Computed values

SbAlPAs (Pmm2)
functional: DFT-PBEsol
formation energy: -0.05 eV per atom